Simulation summary

Nb6MoRu in Fmmm by PBEsol → average DOS within approximately ±0.4 eV of the Fermi level 0.710 states/eV per atom
Nb2SnCa3O9 in P-3m1 by HSE06 → average DOS within approximately ±0.4 eV of the Fermi level 0.240 states/eV per atom
WNb3S7Te in Pm by r²SCAN+rVV10 → average DOS within approximately ±0.4 eV of the Fermi level 0.539 states/eV per atom
NbMo2CrN4 in P3m1, P3m1 order with 14% unlike pairs by LAK → average DOS within approximately ±0.4 eV of the Fermi level 0.548 states/eV per atom
V2Sn3Se10 in P-3m1, at 2 GPa by LDA → average DOS within approximately ±0.4 eV of the Fermi level 0.443 states/eV per atom, spin polarization near the Fermi level 64.59 %, maximum site-projected spin moment 1.249 μB
Zn4CuCaBaGe3 in P-4m2, under biaxial strain of +3% in the (001) plane by PBEsol → average DOS within approximately ±0.4 eV of the Fermi level 0.345 states/eV per atom, E_strain 9.644 meV atom⁻¹, mean in-plane stress σ_∥ (positive = tensile) 2.498 GPa
Ti3HfSiC2 in Cmcm by r²SCAN+SOC → average DOS within approximately ±0.4 eV of the Fermi level 0.434 states/eV per atom
dimagnesium silicide in Pnma by vdW-DF-C09 → average DOS within approximately ±0.4 eV of the Fermi level 0.217 states/eV per atom
Zn9Ni2Au in P4/mmm by r²SCAN-L → average DOS within approximately ±0.4 eV of the Fermi level 0.313 states/eV per atom
Fe4La2AsPN2 in Amm2, in the ferromagnetic phase by PBEsol → average DOS within approximately ±0.4 eV of the Fermi level 0.758 states/eV per atom
Ru2NbTa3 in Pm by r²SCAN+SOC → average DOS within approximately ±0.4 eV of the Fermi level 0.770 states/eV per atom
Pt2NiPdTe8 in P-1 by rVV10 → average DOS within approximately ±0.4 eV of the Fermi level 0.493 states/eV per atom, Hill-averaged shear modulus G_H 26.12 GPa, Young's modulus (Voigt–Reuss–Hill average) 67.46 GPa, ν_H 0.291
Co4AsP3Se4 in Cm, on the lattice of Co4AsP3S4 by PBEsol → average DOS within approximately ±0.4 eV of the Fermi level 0.141 states/eV per atom
spinel CuRh2S4 in Fd-3m by r²SCAN → average DOS within approximately ±0.4 eV of the Fermi level 0.506 states/eV per atom
AlIn6P3As4 in R3m by r²SCAN → average DOS within approximately ±0.4 eV of the Fermi level 0.406 states/eV per atom
ZrWSe3Te in P-3m1 by rev-vdW-DF2 → average DOS within approximately ±0.4 eV of the Fermi level 0.262 states/eV per atom
TiV3Cr8 in P-4m2 by MN15-L → average DOS within approximately ±0.4 eV of the Fermi level 0.915 states/eV per atom
Al4CoLu in Cmcm, same cell size and shape as LaCoAl4 by PBEsol → average DOS within approximately ±0.4 eV of the Fermi level 0.409 states/eV per atom
W3TaS2Se6 in P-6m2 by LDA → average DOS within approximately ±0.4 eV of the Fermi level 0.186 states/eV per atom
Ga5B2P4Sb3 in R3m by PBEsol → average DOS within approximately ±0.4 eV of the Fermi level 0.106 states/eV per atom
Fe2RuPb3O9 in P4/mmm by LDA+U → average DOS within approximately ±0.4 eV of the Fermi level 0.299 states/eV per atom, spin polarization near the Fermi level 27.61 %, maximum site-projected spin moment 3.893 μB
Cu15Pt in P-6m2 by optB88-vdW → average DOS within approximately ±0.4 eV of the Fermi level 0.335 states/eV per atom
In4SnTe7 in P-3m1, same cell size and shape as SnSb4Te7 by vdW-DF2 → average DOS within approximately ±0.4 eV of the Fermi level 0.531 states/eV per atom
Ni2Pd2TiHf2Sb4 in Pm, P = 8 GPa by vdW-DF-C09 → average DOS within approximately ±0.4 eV of the Fermi level 0.392 states/eV per atom